Calculated properties

Calculations on CsKF₂ in #123 with r²SCAN (remark: doubtful: the cell and its end members may not have kept one structure) yield a mixing energy relative to CsF and KF in the Fm-3m structure of 63.75 meV per atom.
With PET-MAD-S 1.6 (machine-learned potential), we obtain for Cs₃KF₄ in #221 (remark: doubtful: the cell and its end members may not have kept one structure) a mixing energy relative to CsF and KF in the Fm-3m structure of 43.29 meV per atom.